DFT results

When Ge1 In1 S4 Sb1 (space group I-4m2) is calculated with GGA-PBE, the heat of formation is -0.2 eV/atom.